Formula & Case & Method & Remark & Result \\
\hline
(101) surface of α-cristobalite SiO₂ with a single-silanol density of 4.9 nm⁻² & surface O atom (bonded to 2 Si, and to Sr of the adsorbate; 1.8 Å below the adsorbate-free surface's top heavy atom) beside reacted Sr(C5Me5)2 (split into C10H15Sr (on O) and C10H16 (with H from the slab, with no bond to the surface)), at a coverage of 0.61/nm² & HSE06 ΔSCF on r2SCAN+rVV10 geometries & its lab check passed, but had no case like this; other products may be lower & core-level O 1s binding energy (from the vacuum level of the adsorbate-free surface, calibrated to one measured line) 538.41 eV; core-level O 1s binding-energy shift (relative to the substrate's own line) 0.46 eV \\
hydroxylated m-HfO₂(001) at a bridging OH coverage of 7.6 nm⁻² & O atom (bonded to Ru, and to Hf of the surface) of intact adsorbed RuO4, at a coverage of 0.95/nm² & PBEsol ΔSCF on r2SCAN+rVV10 geometries & its lab check passed, but had no case like this; less sure, as electrons probably drifted into a level that the hole pulls down & core-level O 1s binding energy (from the vacuum level of the adsorbate-free surface, calibrated to one measured line) 537.13 eV; core-level O 1s binding-energy shift (relative to the substrate's own line) 1.73 eV \\
hydroxyl-covered (0001) face of alpha-Al₂O₃ bearing 15.3 bridged OH groups per square nanometre & surface O atom (bonded to H and 2 Al, and to Al of the adsorbate; donating an H bond to O; 0.1 Å above the adsorbate-free surface's top heavy atom) beside the adsorbed product of the step O-AlEt2* + H2O2 → O-AlEt(OEt)* + H2O (earlier: AlEt3 monomer binds at O-H and loses Et as C2H6), at a coverage of 0.73/nm² & PBEsol ΔSCF on r2SCAN+rVV10 geometries & its lab check passed, but had no case like this; the product may have lower forms & core-level O 1s binding energy (from the vacuum level of the adsorbate-free surface, calibrated to one measured line) 536.14 eV; core-level O 1s binding-energy shift (relative to the substrate's own line) 1.80 eV \\
hydroxylated (0001) surface of wurtzite ZnO with 5.6 bridging OH groups per nm² & surface O atom (bonded to Zn, and to Si of the adsorbate; accepting an H bond from O; 0.6 Å above the adsorbate-free surface's top heavy atom) beside reacted SiH4 (split into SiH3 (on O) and H (on Zn)), at a coverage of 0.92/nm² & HSE06 ΔSCF on r2SCAN+rVV10 geometries & its lab check passed, but had no case like this; the slab has an unscreened polarization field; the slab's own field lowers the top's lines by roughly 0.2 eV against the substrate's; other products may be lower & core-level O 1s binding energy (from the vacuum level of the adsorbate-free surface, calibrated to one measured line) 533.37 eV; core-level O 1s binding-energy shift (relative to the substrate's own line) 0.26 eV \\
bare monoclinic-phase ZrO₂ (-111) substrate & surface O atom (bonded to 3 Zr, and to Si of the adsorbate; 0.4 Å below the adsorbate-free surface's top heavy atom) beside intact adsorbed SiHCl3, at a coverage of 0.75/nm² & HSE06 ΔSCF on r2SCAN+rVV10 geometries & its lab check passed, but had no case like this; at best metastable, as a reacted form is lower & core-level O 1s binding energy (from the vacuum level of the adsorbate-free surface, calibrated to one measured line) 536.14 eV; core-level O 1s binding-energy shift (relative to the substrate's own line) 0.97 eV \\
hydroxylated anatase TiO2(001), with 4.7 terminal OH per nm² & surface O atom (bonded to H and Ti, and to Mo of the adsorbate; donating an H bond to O; 0.1 Å above the adsorbate-free surface's top heavy atom) beside intact adsorbed MoOCl4, coverage 0.78 per nm² & r2SCAN ΔSCF on r2SCAN+rVV10 geometries & its lab check passed, but had no case like this; the real surface's full reconstruction is left out & core-level O 1s binding energy (from the vacuum level of the adsorbate-free surface, calibrated to one measured line) 536.54 eV; core-level O 1s binding-energy shift (relative to the substrate's own line) 0.88 eV; initial-state part of the O 1s shift (relative to the substrate's own line) 0.00 eV; final-state (screening) part of the O 1s shift (relative to the substrate's own line) 0.88 eV \\